Simulation summary

| Formula | Symmetry | Case | Method | Remark | Dissolution energy of Na at the rate-limiting saddle point (reference: bulk sodium) [eV] |
|---|---|---|---|---|---|
| TaN (tantalum nitride) | P-62m, no. 189 | Na(i) diffusion | DFT-r2SCAN | not checked against measurements; may not be converged with the cell's size | 11.18 |